First-principles data

With r2SCAN, we obtain for the (001) surface of CaRhIn [Pnma] (ending in Ca over Rh) a work function of 2.99 eV.
With r2SCAN with HSE06 band edges, we obtain for magnesium on the scandium site in cubic scandium(III) oxide (site 24d at 0.29 0 0.25) a free-to-bound emission linewidth at 300 K (electron capture in charge state 0) of 0.67 eV.
Calculations on an oxygen–oxygen defect pair (O_{i}–O_{i}) in ferroelectric orthorhombic hafnium dioxide with HSE06 (remark: O_i–O_i(-4) may not be converged) yield a complex binding energy (> 0 is attractive) for Fermi level in the middle of the gap of 0.47 eV.
Calculations on the (11-20) surface of ordered Mg0.5Cd0.5Se [R3m] (MgCdSe2 termination above MgCdSe2, from the bulk band edges) with HSE06 yield an electron affinity χ of 4.11 eV.
Calculations on the (110) surface of InAl2N3 [Cmc21] (InAlN termination above N, from the bulk band edges) with HSE06 yield an electron affinity χ of 2.76 eV.
With HSE06, we obtain for boron on the silicon site in zinc-blende Si0.5Ge0.5 (an ordered alloy) (remark: B_Si(-1) can rearrange into a lower defect; shallow levels aren't counted) an only thermodynamically stable charge state of -1 e.
Calculations on a dilute Si solute in CaPdIn [Pnma] with r2SCAN (remark: it replaces In; with a chemical potential of -0.78 eV for the replaced atom) yield an impurity solution energy relative to its pure element of -0.54 eV.
With HSE06, we obtain for a potassium-on-scandium antisite in KScO2 [R-3m] (remark: further charges may be stable) a trap level Et − Ev (1-/2-) of 1.24 eV and a trap depth Ec − Et (1-/2-) of 4.12 eV.
Calculations on tin on the indium site in ordered InAs0.75P0.25 [P-43m] with r2SCAN+rVV10 with HSE06 band edges yield a trap level Et − Ev (1+/0) of 0.65 eV and a trap depth Ec − Et (1+/0) of 0.00 eV.
With HSE06, we obtain for the (010) surface of CuSi2P3 [Cc] (CuSiP2 termination above Si2P2, from the bulk band edges) an electron affinity χ of 4.22 eV.
With r2SCAN+U, we obtain for the (11-1) surface of MnP2O6 (manganese(II) metaphosphate) [C2/c] (O (out of P2O2) termination above P (out of PO), O (out of MnO), O, O and 2 O, from the bulk band edges) an electron affinity χ of 3.72 eV.
With r2SCAN with HSE06 band edges, we obtain for Al vacancy in Sr3Al3Ge2SbO14 [P321] a free-to-bound emission linewidth at 300 K (electron capture in charge state -2) of 0.75 eV.
With r2SCAN+rVV10 with HSE06 band edges, we obtain for the selenium self-interstitial in ordered Mg0.5Zn0.5Se [Pna21] a trap level Et − Ev (2+/1+) of 0.11 eV, a trap depth Ec − Et (2+/1+) of 3.02 eV, a trap level Et − Ev (1+/0) of 0.59 eV, a trap depth Ec − Et (1+/0) of 2.53 eV, a trap level Et − Ev (0/2-) of 2.67 eV and a trap depth Ec − Et (0/2-) of 0.46 eV.
With HSE06, we obtain for lithium on the mercury site in SrHg2O2Cl2 [P21/c] (site 4e at 0.4 0.67 0.37) a trap level Et − Ev (0/1-) of 0.96 eV and a trap depth Ec − Et (0/1-) of 2.12 eV.
With r2SCAN with HSE06 band edges, we obtain for an arsenic vacancy in orthorhombic diarsenic pentoxide (site 4a at 0.12 0.65 0.9, in equilibrium with the phases into which the crystal would decompose) (remark: further charges may be stable) a formation energy E_f of the defect with charge -5 for a Fermi level at the top of the valence band of 24.11 eV.
With r2SCAN+rVV10 with HSE06 band edges, we obtain for a calcium vacancy in SrCa8As6 [R-3] (site 6c at 0 0 0.33) a trap level Et − Ev (0/1-) of 0.04 eV, a trap depth Ec − Et (0/1-) of 2.01 eV, a trap level Et − Ev (1-/2-) of 0.16 eV and a trap depth Ec − Et (1-/2-) of 1.89 eV.
Calculations on the (010) surface of AuScSnSeS2 [Cmcm] (Sn termination above Au, from the bulk band edges) with r2SCAN yield an electron affinity χ of 4.13 eV.
Calculations on MnCoAl2 [P4/mmm] with r2SCAN yield a first-neighbor distance r(Co–Al) of 2.44 Å and a first-neighbor distance r(Mn–Al) of 2.63 Å.
Calculations on interstitial Te in Mg3CdTe4 [P-43m] (in the growth that favours it most) with r2SCAN+rVV10 with HSE06 band edges yield a formation energy E_f of the defect with charge +3 for a Fermi level at the top of the valence band of 0.87 eV, a formation energy E_f of the defect with charge +2 for a Fermi level at the top of the valence band of 0.64 eV, a formation energy E_f of the defect with charge +1 for a Fermi level at the top of the valence band of 1.34 eV, a formation energy E_f of the defect with charge 0 for a Fermi level at the top of the valence band of 1.77 eV and a formation energy E_f of the defect with charge -2 for a Fermi level at the top of the valence band of 6.84 eV.
Calculations on a neutral scandium vacancy in Ba3Sc2Cr2As2O5 [I4/mmm] (Sc-rich) with r2SCAN yield a formation energy E_f of 8.13 eV.
With r2SCAN with HSE06 band edges, we obtain for oxygen on the nitrogen site in Y4N2S3 [Pnnm] (remark: further charges may be stable) a trap depth Ec − Et (1+/0) of 0.05 eV.
With HSE06, we obtain for the (11-20) surface of SrGaSbO [P63mc] (SrGaSbO termination above SrGaSbO, from the bulk band edges) a VBM depth below vacuum of 4.03 eV.
Calculations on the (100) surface of Y2Ti3Si4 [P21/c] (ending in Si over Y) with r2SCAN yield a mean of the two principal surface stresses (tension positive) of 1.4 N/m.
Calculations on the (001) surface of Nb2Pt3 [Immm] (Pt termination above Nb) with r2SCAN yield a specific surface energy of 2.60 J m-2.
Calculations on promethium on the barium site in Ba(AsF6)F [P-1] with HSE06 (remark: 4f levels left out) yield a trap level Et − Ev (1+/1-) of 4.12 eV and a trap depth Ec − Et (1+/1-) of 2.27 eV.
Calculations on Br vacancy in K2(OH)Br [P21/m] (in the growth that favours it most) with r2SCAN with HSE06 band edges yield a formation energy (EF = Eg/2) of -1.01 eV.
Calculations on the (110) surface of YCu4Al8 [I4/mmm] (half a plane of YCu2 termination above 2 Al) with r2SCAN yield a work function of 3.56 eV.
With HSE06, we obtain for an indium vacancy in AgInSeS [Cc] (remark: further charges may be stable) a trap level Et − Ev (2+/1+) of 0.23 eV, a trap depth Ec − Et (2+/1+) of 0.99 eV, a trap level Et − Ev (1+/0) of 0.38 eV, a trap depth Ec − Et (1+/0) of 0.84 eV, a trap level Et − Ev (0/1-) of 0.46 eV and a trap depth Ec − Et (0/1-) of 0.76 eV.
With r2SCAN, we obtain for the (0001) surface of YScAg2Sn2 [P3m1] (ending in half a plane of Y over Ag) a work function of 2.26 eV.
With r2SCAN, we obtain for the (110) surface of PdCu3N (copper palladium nitride) [Pm-3m] (PdCuN termination above 2 Cu and, on the other side, 2 Cu termination above PdCuN) an averaged surface energy E_surf of 1.67 J m-2 and a mean tensile surface stress averaged over in-plane directions of 1.5 N/m.
With r2SCAN+U, we obtain for the (100) surface of TiTaO4 [I41md] (O termination above TiTaO2) an occupied surface-state energy relative to the VBM of 0.54 eV and a mean of the two principal surface stresses (tension positive) of 1.1 N/m.
With r2SCAN, we obtain for a dilute solid solution of lanthanum in bcc chromium metal (remark: it replaces Cr) an impurity solution energy relative to its pure element of 4.98 eV, a solution energy referenced to the solute chemical potential at saturation of 4.98 eV and a volume change ΔV of 25.7 Å³ per solute atom.